r2SCAN+D4 gives Al3P2Sb(010) surface (No. 44) (12.1 Å film) an IP of 4.89 eV.

LAK gives Sr2SbBr(11-20) surface (No. 166) (11.9 Å film) an IP of 3.80 eV.

r2SCAN meta-GGA predicts that Ag2Ba2S2Se(001) surface (No. 12) (11.9 Å film) has an IP of 4.47 eV.

DFT-LDA gives a 2D form of Sb2SeTe2 (No. 11) (3 layers) an IP of 5.08 eV.